{"formula": "M-phase (P21/c) Hf0.5Zr0.5O2 (010) film with 6 layers of metal ions and vacuum on both sides", "case": "alternating Hf and Zr planes, 1×2 supercell, clean surfaces", "xc": "r²SCAN+rVV10", "remark": "not checked against measurements", "surface energy (mean of both faces) [J/m2]": 1.7, "energy above the bulk monoclinic (P21/c) polymorph [meV per cation]": 466.3, "absolute vacuum-level difference between the two surfaces [eV]": 0.02}